First-principles data

Ra₃Ga₂O₅Br₂ (0 0 1) (I4/mmm, no. 139) was studied in r2SCAN+rVV10, where its ionisation potential from a semi-local functional equals 6.99 eV and its CBM depth below vacuum (semi-local functional) equals 5.85 eV.

Within r2SCAN, Ba₂ZnPN (1 0 1̄) (P2₁/m, no. 11) is found to have an ionisation potential from a semi-local functional of 1.98 eV and a CBM depth below vacuum (semi-local functional) of 1.03 eV.